Compound	System	Functional	Remark	Result
O_i near the interfaces of the HfO2/SiO2/Si(110) stack	0.7 Å into the amorphous SiO2 from interface 1, the upper (110) face of Si against SiO2, bonded to 2 Si at charge 0, bonded to 2 Si at charge -2, Fermi level at the VBM of Si, against O2 molecules	HISS	one site in one model; its rebonding leaves an atom further out short of a bond; its depth differs with its charge; not checked against measurements	defect formation energy in charge state -1 0.35 eV; defect formation energy in charge state -2 1.73 eV
Rh(CH2CHCH2) adsorbed on the Rh (100) facet	-	RPBE//rev-vdW-DF2	the same calculation in rev-vdW-DF2 missed its lab check	reaction energy of formation from solid rhodium, gaseous CH4 and gaseous H2 3.48 eV
interstitial O near the interface of amorphous Al2O3 on amorphous InGaZnO4	1.5 Å into the amorphous InGaZnO4 from interface 2, bonded to 1 In + 2 O at charge +2, bonded to 1 Al + 1 Ga + 1 In + 1 Zn at charge -2, Fermi level at the VBM of amorphous InGaZnO4, against O2 molecules	HISS	one site in one model; its depth differs with its charge; not checked against measurements	defect formation energy in charge state -1 3.52 eV
HCO(ads) on Ir(111) precovered with cyclopentadienyl (Cp) groups at 1.9 per nm²	surface cell area 1.61 nm²	optB88-vdW//rev-vdW-DF2	the same calculation in rev-vdW-DF2 missed its lab check on clean surfaces; the layer has a lower arrangement that the search missed	formation energy relative to CH4(g), H2O(g) and H2(g) 1.18 eV
O_i near the a-La2O3/a-SiO2 interface	2.7 Å into the amorphous La2O3 from interface 1, bonded to 2 La + 1 O at charge 0, bonded to 3 La + 1 Si at charge -2, Fermi level at the VBM of amorphous La2O3, against O2 molecules	r²SCAN	one site in one model; includes a wider rearrangement of the stack; the defect moves or rebonds away from this site; not converged with the cell's size; not checked against measurements	defect formation energy in charge state -2 1.33 eV
CH2CHCHC on the Al/Cu-terminated (101) facet of the θ phase of CuAl2	-	rev-vdW-DF2	this method missed its lab check; the surface itself rearranges	E_f (vs. CH4(g), H2(g)) 4.86 eV
extra hydrogen atom in an interstitial position near the boundary between Al2O3 (amorphous) and MoS2 (monolayer)	0.4 Å into the monolayer MoS2 from interface 2, bonded to 1 O at charge +1, bonded to 1 Al at charge -1, Fermi level at the VBM of monolayer MoS2, against H2 molecules	HSE06+D3(BJ)	one site in one model; not converged with the cell's size; its depth differs with its charge; not checked against measurements	defect formation energy in charge state -1 1.89 eV
atomically adsorbed hydrogen on SiCl-covered NbSi2(10-12) (Si-terminated, initial SiCl coverage 3.9/nm²)	surface cell area 1.53 nm²	rev-vdW-DF2	this method missed its lab check on clean surfaces	H2(g)-referenced formation energy -0.08 eV; ΔΔE_ads vs. clean surface (positive = weaker binding) 0.37 eV
interstitial H near the interface of SiO2 on 4H-SiC(11-20)	1.5 Å into the 4H-SiC from interface 1, bonded to 1 C + 1 Si at charge +1, bonded to 2 Si at charge -1, Fermi level at the VBM of 4H-SiC, against H2 molecules	HISS	one site in one model; not checked against measurements	defect formation energy in charge state +1 -0.24 eV; defect formation energy in charge state 0 2.15 eV; defect formation energy in charge state -1 4.47 eV
O interstitial (O_i) near the interface, m-HfO2(001) on a-SiO2	2.2 Å into the monoclinic HfO2 from interface 1, bonded to 2 Hf + 1 O at charge +2, bonded to 2 Hf + 1 Si at charge -2, Fermi level at the VBM of monoclinic HfO2, against O2 molecules	r²SCAN	one site in one model; the defect moves or rebonds away from this site; not checked against measurements	defect formation energy in charge state 0 1.21 eV
SiH3SiH2 adsorbed on Si-terminated tetragonal WSi2(112) precovered with 16.9 F per nm²	1.24 nm² cell	rev-vdW-DF2	this method missed its lab check on clean surfaces; the surface itself rearranges; the layer rearranges into a lower form than its reference; may include a further rebuilding of the surface	E_f (vs. SiH4(g), H2(g)) 0.49 eV; ΔΔE_ads vs. clean surface (positive = weaker binding) 1.45 eV
SiHI2 adsorbed on a silicon-terminated TaSi2(10-12) slab precovered with 9.2 chlorine atoms per nm²	surface cell area 1.53 nm²	RPBE//rev-vdW-DF2	the same calculation in rev-vdW-DF2 missed its lab check on clean surfaces; the surface itself rearranges; the layer rearranges into a higher form than its reference, and a lower one may exist; the layer has a lower arrangement that the search missed; may include a further rebuilding of the surface; the layer is metastable	formation energy relative to HI(g), SiH4(g) and H2(g) 0.78 eV
CH3N(CH2)CH2CH2N(CH3)CH3 on Al/Co-terminated CoAl(110) in the presence of preadsorbed iodine (2.2 × 10¹⁴ atoms/cm²)	surface cell area 0.91 nm²	RPBE//rev-vdW-DF2	the same calculation in rev-vdW-DF2 missed its lab check on clean surfaces	formation energy relative to CH4(g), NH3(g) and H2(g) 8.07 eV; ΔΔE_ads vs. clean surface (positive = weaker binding) 0.25 eV
interstitial O close to the interface of Al2O3 on the As-terminated (001) surface of In0.5Ga0.5As	3.1 Å into the In0.5Ga0.5As from interface 1, the upper As-terminated (001) face of In0.5Ga0.5As against Al2O3, bonded to 1 As + 1 Ga at charge 0, bonded to 1 Al + 1 Ga at charge -2, Fermi level at the VBM of In0.5Ga0.5As, against O2 molecules	HSE06	one site in one model; not checked against measurements	defect formation energy in charge state 0 -1.36 eV
CH3CHCH* on Al-terminated NiAl(100)	-	RPBE//rev-vdW-DF2	the same calculation in rev-vdW-DF2 missed its lab check	E_f (vs. CH4(g), H2(g)) 2.72 eV
HfHCp(NH) adsorbed on Hf/N-terminated HfN(100)	-	RPBE//rev-vdW-DF2	the same calculation in rev-vdW-DF2 missed its lab check	formation energy relative to Hf(s), CH4(g), NH3(g) and H2(g) 3.77 eV
CH2CH adsorbed on Al/Ru-terminated RuAl(110)	-	r2SCAN+rVV10//rev-vdW-DF2	the same calculation in rev-vdW-DF2 missed its lab check; some starts fell apart, so it may be short-lived; the slab's lower magnetic state isn't used	E_f (vs. CH4(g), H2(g)) 1.56 eV
SiF2CH3 adsorbed on Pt(111)	-	rev-vdW-DF2	this method missed its lab check	ΔE_form (ref. CH4(g), SiH4(g), HF(g), H2(g)) -3.83 eV
adsorbed Ni(CH2CHCH2)(CH2CHCH) on Ni–Si-terminated NiSi(010) (lattice constants ordered b < a < c)	-	optB88-vdW//rev-vdW-DF2	the same calculation in rev-vdW-DF2 missed its lab check	reaction energy of formation from solid nickel, gaseous CH4 and gaseous H2 4.25 eV
interstitial H near the Al2SiO5/GaN(0001) interface	3.9 Å into the GaN from interface 1, the Ga face, (0001), of GaN against Al2SiO5, bonded to 1 N at charge +1, bonded to 3 Ga at charge -1, Fermi level at the VBM of GaN, against H2 molecules	r²SCAN	one site in one model; its depth differs with its charge; not checked against measurements	defect formation energy in charge state -1 4.29 eV
near-interfacial oxygen vacancy in the HfO2/Ge(001) system	0.4 Å into the amorphous HfO2 from interface 1, the upper (001) face of Ge against HfO2, at a site bonded to 2 Ge + 1 Hf, Fermi level at the VBM of Ge, against O2 molecules	HSE06	one site in one model; a nearby site is lower; a lower state of another sort isn't counted; includes a wider rearrangement of the stack; a lower structure may be missing; a broken-symmetry spin state; not checked against measurements	defect formation energy in charge state +2 3.38 eV
Cu(hfac) adsorbed on Al/Cu-terminated η2-CuAl(001) (axes b < c < a)	hfac: hexafluoroacetylacetonate	optB88-vdW//rev-vdW-DF2	the same calculation in rev-vdW-DF2 missed its lab check	formation energy referenced to solid Cu and gas-phase H2O, CH4, HF and H2 6.56 eV
substitutional chlorine impurity (Cl_O) in amorphous In-Ga-Zn-O of composition In:Ga:Zn = 1:4:1	oxygen position formerly bound to gallium at 1.85, 1.90 and 2.13 Å and zinc at 2.20 Å, Fermi level at the bottom of the conduction band, relative to half a molecule each of Cl2 and O2	HISS	a learned potential made the glass; not checked against measurements; one site in one model	formation energy in charge state +1 3.40 eV; formation energy in charge state -1 3.15 eV
interstitial hydrogen close to the interface between pseudomorphic Al0.5Ga0.5N and GaN(0001)	6.3 Å into the Al0.5Ga0.5N from interface 1, the Ga face, (0001), of GaN against Al0.5Ga0.5N, bonded to 1 Ga + 1 N at charge +1, bonded to 2 Al + 1 Ga at charge -1, Fermi level at the VBM of GaN, against H2 molecules	r²SCAN	one site in one model; not checked against measurements	defect formation energy in charge state +1 -0.10 eV
Zr(CH3NCH2)(N(CH3)2)2Cp adsorbed on Al-terminated D023-ZrAl3(110)	-	rev-vdW-DF2	this method missed its lab check	formation energy relative to Zr(s), CH4(g), NH3(g) and H2(g) 7.18 eV
H_i near the a-La2O3/a-HfO2 interface	a-HfO2, 3.8 Å from interface 1, 1 O (q = +1) or 2 Hf + 2 La (q = -1) neighbors, EF at a-La2O3 VBM, chemical potential from the H2 molecule	r²SCAN	one site in one model; its depth differs with its charge; not checked against measurements	defect formation energy in charge state +1 -1.63 eV; defect formation energy in charge state -1 3.03 eV
Ir(CH2CHCH2) adsorbate on the Si-terminated (011) surface of IrSi (axis setting b < a < c) precovered with 15.3 Si atoms per nm²	surface cell area 1.57 nm²	r2SCAN+rVV10//rev-vdW-DF2	the same calculation in rev-vdW-DF2 missed its lab check on clean surfaces; the surface itself rearranges; an adsorbed state may be short-lived; the layer is metastable	reaction energy of formation from solid iridium, gaseous CH4 and gaseous H2 0.40 eV; ΔΔE_ads vs. clean surface (positive = weaker binding) -2.10 eV
CO-precovered (3.0 nm⁻²), Si-terminated Mo3Si(110) with adsorbed SiHCl2	surface cell area 1.35 nm²	optB88-vdW//rev-vdW-DF2	the same calculation in rev-vdW-DF2 missed its lab check on clean surfaces	formation energy relative to HCl(g), SiH4(g) and H2(g) -2.81 eV; ΔΔE_ads vs. clean surface (positive = weaker binding) 0.03 eV
interstitial H near the interface of Si2N2O on Si(001)	0.5 Å into the Si from interface 1, bonded to 1 Si at charge +1, bonded to 1 Si at charge -1, Fermi level at the VBM of Si, against H2 molecules	HSE06	one site in one model; not converged with the cell's size; not checked against measurements	defect formation energy in charge state -1 1.43 eV
H_i near the interfaces of the ZrO2/SiO2/Si(001) stack	1.3 Å into the amorphous SiO2 from interface 1, the upper (001) face of Si against SiO2, bonded to 1 O at charge +1, bonded to 1 Si at charge -1, Fermi level at the VBM of Si, against H2 molecules	r²SCAN	one site in one model; its rebonding leaves an atom further out short of a bond; not checked against measurements	defect formation energy in charge state 0 1.05 eV
near-interfacial oxygen vacancy in the GeO2/Ge(110) system	in a-GeO2 2.0 Å from interface 1, at a site bound to 2 Ge, Fermi energy at the Ge valence-band edge, against the isolated O2 molecule	HSE06	one site in one model; not checked against measurements	defect formation energy in charge state 0 2.76 eV
C2H5 adsorbed on the TiSi2 (131) facet terminated by silicon and titanium (C54 structure, a axis shortest, c axis longest)	-	optB88-vdW//rev-vdW-DF2	the same calculation in rev-vdW-DF2 missed its lab check	E_f (vs. CH4(g), H2(g)) 0.61 eV